| Crystal | Space group | System | Theory | Remark | Result | observed |
|---|---|---|---|---|---|---|
| W3GeSi5 | #8 | - | DFT-PBE | - | electronic DOS in a window of about ±0.4 eV centered on the Fermi energy 0.153 states/eV per atom | - |
| α-V2O5 | #59 | (010) surface, 5.8 Å film | DFT-PBEsol | - | VBM depth below vacuum 6.7 eV | - |
| BiSbS3 | #160 | - | PBE+D3(BJ) | - | theoretical band gap 0.4 eV | - |
| SiGeAs2O | #4 | - | PBE+D3 | - | electron effective mass m* 0.31 m_e | - |
| KAuS | #63 | (100) surface, 9.4 Å film | WC | - | VBM depth below vacuum 4.2 eV | - |
| CdCl2 | - | Sb_Cd defect in a sheet, 14.3% Sb | HSE06@PBE | - | electron affinity χ 3.6 eV | - |
| Al4P2AsSb | #160 | (11-20) surface, 4.1 Å film | revTPSS | doubtful: it includes the strain energy of another functional's geometry | specific surface energy 0.6 J/m2 | - |
| In3AsP2 | #9 | - | GFN1-xTB (tight binding) | - | v_t (polycrystal) 2.081 km/s; Θ_D (elastic) 232.1 K | - |
| LiF | Fm-3m | S substituting for F, 1 in 27 | vdW-DF2 | - | theoretical width of the largest electronic gap close to E_F 5.500 eV; theoretical electronic gap between occupied and empty levels 0.000 eV | undoped LiF (rock salt, Fm-3m): band gap = 13.7 eV (mostly low-temperature values) |
| Au2Ag | Immm | - | DFT-PBEsol | - | electronic DOS in a window of about ±0.2 eV centered on the Fermi energy 0.273 states/eV per atom; Fermi velocity averaged over the Fermi surface 11.63 10⁵ m/s | - |
| NbWMo2 | #35 | - | DFT (LDA) | - | electronic DOS in a window of about ±0.2 eV centered on the Fermi energy 0.485 states/eV per atom; Fermi velocity averaged over the Fermi surface 6.921 10⁵ m/s | - |
| MgGeN2 | #160 | - | DFT-PBEsol | without LO-TO splitting | highest-frequency Γ mode without LO–TO splitting 820 1/cm | - |